We ran DFT-r2SCAN on triclinic V3W6Mo [P-1] and found that its nearest-neighbour V–W distance is 2.64 Å, its closest W–W contact distance is 2.66 Å and its nearest-neighbour V–Mo distance is 2.67 Å.
We ran DFT-r2SCAN on orthorhombic Y2Co3Ga5 [Ibam] and found that its nearest-neighbour Co–Ga distance is 2.38 Å and its nearest-neighbour Y–Ga distance is 2.96 Å.
When Cu2NiCr3Se8 [R-3m] is calculated with DFT-r2SCAN, the nearest-neighbour Cu–Se distance is 2.36 Å, the nearest-neighbour Ni–Se distance is 2.46 Å and the nearest-neighbour Cr–Se distance is 2.50 Å.
We ran DFT-r2SCAN on monoclinic K3Pr(PO4)2 [P2_1/m] and found that its nearest-neighbour P–O distance is 1.52 Å, its nearest-neighbour Pr–O distance is 2.37 Å and its nearest-neighbour K–O distance is 2.68 Å.
When monoclinic LiBrF4 [C2/c] is calculated with DFT-r2SCAN, the nearest-neighbour Br–F distance is 1.91 Å and the nearest-neighbour Li–F distance is 1.95 Å.
When rhombohedral K3Sc3PaS8 [R-3m] is calculated with r²SCAN+rVV10, the nearest-neighbour Sc–S distance is 2.61 Å, the nearest-neighbour Pa–S distance is 2.71 Å and the nearest-neighbour K–S distance is 3.16 Å.
We ran r²SCAN+rVV10 on monoclinic Cs3TlBr4 [P2/c] and found that its nearest-neighbour Tl–Br distance is 3.36 Å and its nearest-neighbour Cs–Br distance is 3.51 Å.
We ran DFT-r2SCAN on M'-erbium orthotantalate and found that its nearest-neighbour Ta–O distance is 1.87 Å and its nearest-neighbour Er–O distance is 2.26 Å.
We ran r²SCAN+rVV10 on tetragonal Fr2EuBr4 [I4/mmm] and found that its nearest-neighbour Eu–Br distance is 2.91 Å and its nearest-neighbour Fr–Br distance is 3.60 Å.
When orthorhombic Ba3Zn3Al [Cmcm] is calculated with DFT-r2SCAN, the nearest-neighbour Zn–Al distance is 2.66 Å, the closest Zn–Zn contact distance is 2.72 Å and the nearest-neighbour Ba–Zn distance is 3.34 Å.
When cubic CuPd2S4 [Fd-3m] is calculated with DFT-r2SCAN, the nearest-neighbour Cu–S distance is 2.28 Å and the nearest-neighbour Pd–S distance is 2.42 Å.
We ran DFT-r2SCAN on monoclinic ordered K1.5Na0.5HfS3 [C2/m] and found that its nearest-neighbour Hf–S distance is 2.57 Å, its nearest-neighbour Na–S distance is 2.83 Å and its nearest-neighbour K–S distance is 3.02 Å.
We ran DFT-r2SCAN on hexagonal Y2NiSb2 [P6_3/mmc] and found that its nearest-neighbour Ni–Sb distance is 2.51 Å and its nearest-neighbour Y–Sb distance is 3.09 Å.
When tetragonal Hf4Zr5 [I4/mmm] is calculated with DFT-r2SCAN, the closest Zr–Zr contact distance is 3.16 Å and the nearest-neighbour Hf–Zr distance is 3.17 Å.
We ran DFT-r2SCAN on triclinic LiPbP3O9 [P-1] and found that its nearest-neighbour P–O distance is 1.48 Å, its nearest-neighbour Li–O distance is 1.97 Å and its nearest-neighbour Pb–O distance is 2.51 Å.
We ran r²SCAN+rVV10 on orthorhombic Cs2RbSrBr5 [Immm] and found that its nearest-neighbour Sr–Br distance is 2.87 Å, its nearest-neighbour Cs–Br distance is 3.54 Å and its nearest-neighbour Rb–Br distance is 4.04 Å.
When monoclinic Ba3In4Bi2 [C2/m] is calculated with r²SCAN+rVV10, the closest In–In contact distance is 2.83 Å, the nearest-neighbour In–Bi distance is 3.06 Å, the nearest-neighbour Ba–In distance is 3.45 Å and the nearest-neighbour Ba–Bi distance is 3.51 Å.
We ran DFT-r2SCAN on Nb2Ga [P42/mnm] and found that its closest Nb–Nb contact distance is 2.55 Å and its closest Ga–Ga contact distance is 2.68 Å.
We ran r²SCAN+rVV10 on rhombohedral Na2TlLaCl6 [R3] and found that its nearest-neighbour Na–Cl distance is 2.72 Å, its nearest-neighbour La–Cl distance is 2.80 Å and its nearest-neighbour Tl–Cl distance is 3.10 Å.
When monoclinic K2SiSeS2 [C2/m] is calculated with r²SCAN+rVV10, the nearest-neighbour Si–S distance is 2.07 Å, the nearest-neighbour Si–Se distance is 2.22 Å and the nearest-neighbour K–S distance is 3.18 Å.
When monoclinic Ag2SeO3 (silver(I) selenite) [P2_1/c] is calculated with DFT-r2SCAN, the nearest-neighbour Se–O distance is 1.71 Å and the nearest-neighbour Ag–O distance is 2.31 Å.
We ran DFT-r2SCAN on tetragonal Y4CuAl3 [P4/mmm] and found that its nearest-neighbour Y–Cu distance is 3.00 Å and its nearest-neighbour Y–Al distance is 3.12 Å.
We ran DFT-r2SCAN on AgPdSbS3 [P212121] and found that its nearest-neighbour Pd–S distance is 2.34 Å, its nearest-neighbour Sb–S distance is 2.48 Å and its nearest-neighbour Ag–S distance is 2.52 Å.
We ran DFT-r2SCAN on tetragonal Rb7Au3O2 [I4/mmm] and found that its nearest-neighbour Rb–O distance is 2.65 Å and its nearest-neighbour Rb–Au distance is 3.53 Å.
When Ba8AgAu2N [Cmmm] is calculated with DFT-r2SCAN, the nearest-neighbour Ba–N distance is 2.80 Å, the nearest-neighbour Ba–Au distance is 3.28 Å and the nearest-neighbour Ba–Ag distance is 3.33 Å.
When Cs2RbO [C2/m] is calculated with r²SCAN+rVV10, the nearest-neighbour Rb–O distance is 2.79 Å and the nearest-neighbour Cs–O distance is 2.85 Å.
When C9H5N3S [P-1] is calculated with r²SCAN+rVV10, the nearest-neighbour C–H distance is 1.08 Å, the closest N–N contact distance is 1.30 Å, the nearest-neighbour C–N distance is 1.31 Å, the closest C–C contact distance is 1.37 Å and the nearest-neighbour C–S distance is 1.72 Å.
We ran r²SCAN+U+rVV10 on CuAs2F8 [C2/m] and found that its nearest-neighbour As–F distance is 1.77 Å and its nearest-neighbour Cu–F distance is 1.80 Å.
We ran DFT-r2SCAN on NaLaEuH6 [P3] and found that its nearest-neighbour Na–H distance is 2.33 Å, its nearest-neighbour Eu–H distance is 2.39 Å and its nearest-neighbour La–H distance is 2.41 Å.
When BaIn2Sb4 [Pnma] is calculated with r²SCAN+rVV10, the nearest-neighbour In–Sb distance is 2.79 Å and the nearest-neighbour Ba–Sb distance is 3.55 Å.
We ran DFT-r2SCAN on rhombohedral La2Mg16In [R3m] and found that its closest Mg–Mg contact distance is 2.95 Å, its nearest-neighbour Mg–In distance is 2.97 Å, its nearest-neighbour La–In distance is 3.45 Å and its nearest-neighbour La–Mg distance is 3.59 Å.
When TiGa3 [Pm-3m] is calculated with DFT-r2SCAN, the nearest-neighbour Ti–Ga distance is 2.79 Å.